formula, symmetry, method, incompressibility [GPa]
Y2Ag2Te, P-6m2, MACE-MPA-0 (machine-learned potential), 59
MoAl, "Cmmm, #65", GGA-PBEsol, 190
Y₂Hf₂Ru₃Ir, "I4mm, #107", MACE-MPA-0 (machine-learned potential), 159
Mg₂Hg₂SeTe₃, "P4̄m2, #115", PET-OMat-S (machine-learned potential), 35
Sn₅Ge₄Si₃, "Cm, #8", PET-OMat-S (machine-learned potential), 49
Cd₄MgSe₅, "I4̄m2, #119", PET-OMAD-S (machine-learned potential), 50
CsAlSi, "P6̄m2, #187", GAM, 31
Ti₃Mo₂WGe₂Si, "Amm2, #38", GGA-PBEsol, 192
Ta₄V₂N₃, "C2/m, #12", GGA-PBEsol, 293
CrRu₂Pb, "R3̄m, #166", GGA-PBEsol, 212
Ba4AgZn, P4/mmm, GGA-PBEsol, 16
GdScO2, R-3m, GGA-PBEsol, 119
LaNiBN, "P4/nmm, #129", GGA-PBEsol, 167
Ru₄NiPt₃P₄, "P4̄3m, #215", SevenNet-0 (machine-learned potential), 248
Y2BiSbO8, Cmmm, PET-OMAD-S (machine-learned potential), 147
CsRbWF₆, "P3m1, #156", GGA-PBEsol, 24
Na2NiZnO4, P2/m, HISS, 138
CsNaZrF₆, "P312, #149", r²SCAN, 21
La2CdAl7, P4mm, GGA-PBEsol, 73
CaZn₃O₄, "Pm3̄m, #221", LDA, 177
Rb2Mg2PSb, P4mm, PET-OMat-S (machine-learned potential), 21
HfAg₂Zn, "Fm3̄m, #225", HISS, 121
Ti₄Co₇Ni, "P2/m, #10", GGA-PBEsol, 228
Ca3Cu2, P-3m1, GGA-PBEsol, 32